Task: estimate the HSE06 on r²SCAN geometries result for an O atom (bonded to 1 In, 1 Ga and 1 Zn; 3.34 Å from the defect) at interstitial H (charge +1; as a hydroxyl; nearest metals In at 2.4 Å, In at 2.6 Å, Zn at 2.8 Å, Zn at 2.8 Å and Ga at 2.8 Å) in a-InGaZnO4 model prepared by cooling at 270 K/ps (remark: such values missed their lab check; a learned potential made the glass).
Answer: ¹⁷O quadrupolar coupling constant C_Q 5.66 MHz

Task: estimate the r²SCAN+rVV10 result for the (100) face of HfO2 in the polar o-phase (Pca2_1) (polar axis c, with water at a chemical potential of -1.5 eV from a free molecule's energy at 0 K, lowest termination found) (remark: this method missed its lab check).
Answer: surface energy 1.55 J/m²